Simulation summary

compound & space group & system & method & density of states within about 0.4 eV of the Fermi level [states/eV per atom] \\
\hline
Pt₃Ni₅ intermetallic & R3m, no. 160 & spin-paired calculation & rMS-RPBEl & 1.881 \\
TaTi₃Si₄C₈ & R3m, no. 160 & pressurized to 2 GPa & HSE & 0.125 \\